First-principles data

LiMnAu4Zn2 in P4/mmm | r²SCAN (remark: not the ground state) | magnetic moment: 0.54 μB per atom
Ti3Cu4SiGe in P-6 | r²SCAN | density of states within about 0.2 eV of the Fermi level: 0.444 states/eV per atom
Ti3As in #223 | SOGGA | density of states within about 0.2 eV of the Fermi level: 1.459 states/eV per atom
ordered HfSi0.5Ge0.5 in #47 | PET-OMAD-S (machine-learned potential) | bulk modulus: 124 GPa
SbIn3S4Te2 in Cm | HSE | volume: 33.1 Å³ per atom
HfHgGa2 in #123 | MACE-MPA-0 (machine-learned potential) | bulk modulus: 99 GPa
ordered KTa0.5Nb0.5O3 in #225 | BEEF-vdW | formation energy: -2.64 eV per atom
ordered Ge0.5Si0.5O2 in #43, uniaxial strain ε = +1.5% along [001] | r2SCAN0 | theoretical band gap: 7.53 eV
ordered Hf0.5Ti0.5Te2 in #12 | r2SCAN+D3(BJ) | volume: 28.9 Å³ per atom
Sr2TiPt4Ga3 in #115 | GGA-PBEsol | volume: 19.2 Å³ per atom
ordered HgS0.25Se0.5Te0.25 in #160 | Stillinger-Weber (force field) | volume: 28.6 Å³ per atom
Hf4Fe3Co in #47 | PET-OMat-S (machine-learned potential) (remark: without LO-TO splitting) | highest zone-center phonon: 204 cm⁻¹
Ni2CuAl4 in #160 | MACE-MPA-0 (machine-learned potential) | volume: 13.7 Å³ per atom
Ti5Ta in #189 | r²SCAN | theoretical band gap: 0.00 eV
LaO2 in #12 | MACE-MPA-0 (machine-learned potential) | volume: 15.6 Å³ per atom
Ba3HfTi2O9 in #38, ε_biax = -2.25% in the (010) plane | r²SCAN | theoretical smallest direct gap: 3.176 eV
HfTi2B4 in #71 | BLYP (remark: doubtful: it includes the strain energy of another functional's geometry) | formation energy: -0.78 eV per atom
NbMoS4 in #160, at 1.5 GPa | HSE | theoretical band gap: 0.00 eV
Cs4NiO4 in #12 | PET-OMat-S (machine-learned potential) (remark: doubtful: it relaxed to a cell whose proportions differ from the given one's by over 8%) | lowest optical phonon at the zone centre (negative if imaginary): 48.20 cm⁻¹
diamond cubic tin | PBEsol+SOC | density of states within about 0.2 eV of the Fermi level: 0.074 states/eV per atom
HfCuSi in #194 | r2SCAN+rVV10 | volume: 15.1 Å³ per atom
In6BSb7 in #146 | GW (G0W0 from r2SCAN) | theoretical smallest direct gap: 0.382 eV
ScNb4 in #12 | r²SCAN | density: 7.366 g/cm³ | mean distance to the nearest neighbour: 2.824 Å | lattice constant a: 14.06 Å | lattice constant b: 4.760 Å | lattice constant c: 2.824 Å | β of the conventional cell: 96.50 °
HgCd3Se2Te2 in R3m | MACE-MPA-0 (machine-learned potential) | bulk modulus: 36 GPa
ordered AgCuAl0.5In0.5GaSe2Te2 in #5 | GLLB-SC | theoretical band gap: 0.88 eV
C18H4F4N4S4 in P-1, at 2 GPa | r2SCAN+D3(BJ) (remark: doubtful) | electron effective mass: 0.80 electron masses
Ba2Cu2BiSbF2 in #99 | GGA-PBEsol | formation energy: -1.64 eV per atom
AgInS2 in P3m1, on the lattice of AgInSe2 | GGA-PBEsol | mean Fermi velocity: 2.834 10⁵ m/s
Pd8AgAu in #10 | GGA-PBEsol | elastic Debye temperature: 271.4 K
OsO2F4 in #169 | rVV10 | volume: 13.5 Å³ per atom
FePt6Cu in P4/mmm | DFT-LDA | longitudinal speed of sound in a polycrystal: 4.641 km/s | transverse speed of sound in a polycrystal: 2.293 km/s | elastic Debye temperature: 318.7 K
Sc2AuAl in #123 | HSE | bulk modulus: 93 GPa